compound  case  functional  remark  result
amorphous InGaZnO_x (In/Ga/Zn molar ratio 1/1/4)  11 non-hydroxyl O atoms (those within 4 Å of the defect) at interstitial H (charge +1; as a hydroxyl; nearest metals Zn at 2.4 Å, Ga at 2.4 Å, Zn at 2.6 Å, In at 2.7 Å and Ga at 3.3 Å)  r2SCAN  not checked against measurements; a learned potential made the glass; includes a lasting rearrangement of the glass; without the cell's charged background, about 0.2 eV higher per unit of positive charge  average O 1s XPS binding-energy shift (initial-state approximation, referenced to the same atoms without the defect) 0.01 eV
a-In-Ga-O (cation ratio In:Ga = 2:1)  13 O atoms (those within 4 Å of the defect) at an O vacancy (charge +2; the missing O was bonded to 4 In; nearest metals In at 2.2 Å, In at 2.3 Å, In at 2.3 Å, In at 2.5 Å and In at 3.6 Å)  r2SCAN  not checked against measurements; a learned potential made the glass; without the cell's charged background, about 0.2 eV higher per unit of positive charge  average O 1s XPS binding-energy shift (initial-state approximation, referenced to the same atoms without the defect) 0.31 eV
amorphous InGaZnO_x (In/Ga/Zn molar ratio 1/4/1)  12 O atoms (those within 4 Å of the defect) at an O vacancy (charge 0; the missing O was bonded to 3 Ga; nearest metals Ga at 1.4 Å, Ga at 1.7 Å, Ga at 2.4 Å, Ga at 3.5 Å and In at 3.6 Å)  r2SCAN  not checked against measurements; a learned potential made the glass  average O 1s XPS binding-energy shift (initial-state approximation, referenced to the same atoms without the defect) 0.02 eV
melt-quenched amorphous InGaZnO4 (quench rate 3 K/ps)  13 O atoms (those within 4 Å of the defect) at an O vacancy (charge +2; the missing O was bonded to 3 Ga; nearest metals Ga at 1.6 Å, Ga at 2.1 Å, Ga at 2.7 Å, Ga at 2.7 Å and In at 3.2 Å)  r2SCAN  not checked against measurements; a learned potential made the glass; includes a lasting rearrangement of the glass; without the cell's charged background, about 0.2 eV higher per unit of positive charge  average O 1s XPS binding-energy shift (initial-state approximation, referenced to the same atoms without the defect) -0.02 eV
a-Ga-Zn-O (cation ratio Ga:Zn = 2:1)  13 O atoms (those within 4 Å of the defect) at an O vacancy (charge +2; the missing O was bonded to 2 Ga and 1 Zn; nearest metals Zn at 2.6 Å, Zn at 3.0 Å, Ga at 3.1 Å, Ga at 3.2 Å and Ga at 3.6 Å)  r2SCAN  not checked against measurements; a learned potential made the glass; without the cell's charged background, about 0.2 eV higher per unit of positive charge  average O 1s XPS binding-energy shift (initial-state approximation, referenced to the same atoms without the defect) 0.21 eV
amorphous InGaZnO_x (In/Ga/Zn molar ratio 1/3/6)  84 O atoms, defect-free quenched configuration #7  r2SCAN  not checked against measurements; a learned potential made the glass  mean initial-state ΔEB(O 1s) for the 3 sites with 1 In + 2 Zn coordination (zero at the mean of all O sites) -0.59 eV; mean initial-state ΔEB(O 1s) for the 5 sites with 1 In + 3 Zn coordination (zero at the mean of all O sites) -0.07 eV; site-averaged O 1s binding energy shift ΔEB neglecting final-state effects for the 7 atoms with a first coordination shell of 4 Zn, relative to the overall O average 0.12 eV
amorphous In-Zn oxide (In:Zn = 5:1)  18 O atoms (those within 4 Å of the defect) at an O vacancy with one H 3.4 Å away (charge -1; as H on metal; the missing O was bonded to 3 In and 1 Zn; the metals nearest to the vacant site are In at 1.7 Å, In at 2.0 Å, In at 2.4 Å, In at 2.5 Å and Zn at 3.7 Å)  r2SCAN  not checked against measurements; a learned potential made the glass; the structure isn't a minimum in HSE06; it may ionize in a larger cell; metals trap two of the electrons, and in HSE06 such forms are almost never as stable as charge +1; without the cell's charged background, about 0.2 eV higher per unit of positive charge  average O 1s XPS binding-energy shift (initial-state approximation, referenced to the same atoms without the defect) 0.07 eV
amorphous InGaZnO_x (In/Ga/Zn molar ratio 3/2/1)  14 O atoms (those within 4 Å of the defect) at an O vacancy (charge 0; the missing O was bonded to 1 In, 1 Ga and 1 Zn; nearest metals Zn at 2.1 Å, In at 2.3 Å, Ga at 2.5 Å, Ga at 2.6 Å and Zn at 3.2 Å)  r2SCAN  not checked against measurements; a learned potential made the glass  average O 1s XPS binding-energy shift (initial-state approximation, referenced to the same atoms without the defect) 0.03 eV
amorphous Ga-Zn oxide (Ga:Zn = 1:1)  12 O atoms (those within 4 Å of the defect) at an O vacancy (charge +2; the missing O was bonded to 1 Ga and 2 Zn; nearest metals Ga at 2.3 Å, Zn at 2.4 Å, Zn at 2.9 Å, Ga at 2.9 Å and Ga at 3.1 Å)  r2SCAN  not checked against measurements; a learned potential made the glass; without the cell's charged background, about 0.2 eV higher per unit of positive charge  average O 1s XPS binding-energy shift (initial-state approximation, referenced to the same atoms without the defect) 0.36 eV
amorphous In-Zn oxide (In:Zn = 1:1)  12 non-hydroxyl O atoms (those within 4 Å of the defect) at interstitial H (charge +1; as a hydroxyl; nearest metals Zn at 2.5 Å, In at 2.6 Å, In at 2.6 Å, In at 2.7 Å and In at 3.1 Å)  r2SCAN  not checked against measurements; a learned potential made the glass; includes a lasting rearrangement of the glass; without the cell's charged background, about 0.2 eV higher per unit of positive charge  average O 1s XPS binding-energy shift (initial-state approximation, referenced to the same atoms without the defect) 0.08 eV